Within r2SCAN+rVV10, SrTiO₃ crystallized in a perovskite lattice ((110) film at -1% biaxial strain, space group Imm2) (remark: not checked against measurements) is found to have a fraction of O character at the top of the valence band of 0.98 and a proportion of the conduction band edge derived from titanium states of 0.93. Within r2SCAN+rVV10, Y-substituted SrTiO₃ perovskite (2 Y replacing Ti, 1 O vacancy, 4-f.u. cell) (lowest-energy configuration found, zero stress, space group Pm) (remark: not checked against measurements) is found to have a fraction of O character at the top of the valence band of 0.96, a proportion of the conduction band edge derived from titanium states of 0.56, a proportion of the conduction band edge derived from oxygen states of 0.24 and a proportion of the conduction band edge derived from strontium states of 0.18.